Calculated properties

- dielectric stack of HfO2 on nitrided SiO2 on the (001) surface of silicon, Hf atom (bonded to 6 O at 1.93 to 2.32 Å; 5.0 Å into the amorphous HfO2 from the SiO2/HfO2 interface nearest the channel's upper face) in a stack: r2SCAN ΔSCF on HSE06 geometries (remark: atoms' shifts narrowly missed their lab check; one small model of the interface; a final state kept from drawing electrons into an empty level; the frozen core made Hf's shifts 21% too large in test molecules) Hf 4f core-electron binding energy shift (ΔCEBE), with the a-HfO2 interior average set to zero -0.20 eV
- ordered Hf0.5Zr0.5O2 [Pc], defect pair of nitrogen incorporated on the oxygen sublattice and lanthanum incorporated on the hafnium sublattice (N_O–La_Hf), polar orthorhombic phase, Hf and Zr in alternate (001) planes, charge +2, on the O site with 2 Hf at 2.12 to 2.24 Å and 2 Zr at 2.15 to 2.26 Å, atom: Hf with 7 O at 1.96 to 2.80 Å and 1 N at 2.13 Å, 2.1 Å from the defect: HSE06 ΔSCF on r2SCAN geometries (remark: such values missed their lab check, which had only other elements; the frozen core may make Hf's shifts 10 to 20% too large) Hf 4f core-level binding energy shift from the defect-free crystal 0.04 eV